crystal  symmetry  system  method  N(E) within ~0.4 eV of EF [states/eV per atom]  spin polarisation near the Fermi level [%]  total magnetization of the cell [Bohr magnetons]  maximum spin magnetic moment on a single atom [Bohr magnetons]
TiRu2IrCo4  C2/m  substitutional iron impurity at the cobalt site (site 1 of 3), site fraction 1/16  PBEsol  1.262  -0.22  0.450  1.473